Simulation summary

| compound | symmetry | system | functional | calculated band gap Eg [eV] | experiment |
|---|---|---|---|---|---|
| In2Au4BiSb | Amm2 | 1 + 1 superlattice | HSE | 0.00 | - |
| Li4SiGeTe6 | Pmm2 | 2 + 2 superlattice | HISS | 0.95 | - |
| K4Sn2Ge2As2SbP | Cm | 1 + 1 superlattice | HSE | 0.57 | - |
| Ag5Pd5Sn2 | Pmma | 2 + 2 superlattice | GGA-PBEsol | 0.00 | - |
| NbS2H | R3m | - | HSE06+D3(BJ) | 2.20 | - |
| cubic perovskite SrNbO3 | Pm-3m | - | PBEsol+DMFT | 0.00 | - |
| BaSr2Mg | P4mm | - | HSE | 0.00 | - |
| MgIrRuCoC | Pmm2 | 4 + 4 superlattice | HSE03 | 0.00 | - |
| Ca2ZrSiO6 | P4/mmm | 2 + 2 superlattice | SOGGA11-X | 7.46 | - |
| Sn2CdGeSeSTe2 | Pm | 2 + 2 superlattice | HSE | 0.00 | - |
| Li2TaNbFe2Sn2 | Pmn21 | 2 + 2 superlattice | HSE | 1.33 | - |
| Pt2Al3 | P-3m1 | - | HISS | 0.00 | - |
| Ti3Pb | Pm-3n | - | HSE03 | 0.00 | - |
| LiCuAl2Se2S2 | P-4 | 2 + 2 superlattice | HSE | 3.43 | - |
| rock-salt PbSe | Fm-3m | - | GW (G₀W₀@PBEsol) | 0.75 | band gap = 0.27 eV (cubic, 300 K) |
| HfCr2 | Fd-3m | - | HISS | 0.00 | - |
| TlKS | Pnma | - | LMBJ | 2.22 | - |
| MgZnC3 | P2/m | 1 + 1 superlattice | LDA | 0.60 | - |
| Y3PAs2 | I4/mmm | - | r²SCAN | 0.00 | - |
| V3Cr3Sn2 | R-3 | 2 + 2 superlattice | GGA-PBEsol | 0.00 | - |
| MnRuAs4 | P2/m | - | PBEsol+DMFT | 0.00 | - |
| CeSnO4 | P4/nmm | 2 + 2 superlattice | HSE | 2.28 | - |
| TiCo2Cu | P4/mmm | - | GGA-PBEsol | 0.00 | - |
| CsBaSb | P4/nmm | - | DD-r2SCANH | 2.02 | - |
| Sn2SeS | P-1 | 2 + 2 superlattice | evGW0@r2SCAN | 0.68 | - |
| GeIBr | P-3m1 | 2 + 2 superlattice | HSE | 2.84 | - |
| Tl2K2SeS | Pmc21 | 1 + 1 superlattice | r2SCAN0 | 2.67 | - |
| IrSi2 | C2/m | - | r²SCAN | 0.00 | - |
| IrPtAl2 | Fm-3m | 1 + 1 superlattice | GGA-PBEsol | 0.00 | - |
| SnGeSi6 | P2221 | 2 + 2 superlattice | revPBE0 | 1.63 | - |
| U2SbAsSe2 | P21/m | 2 + 2 superlattice | r²SCAN | 0.00 | - |
| Hf2ZrN | Cmmm | - | r²SCAN | 0.00 | - |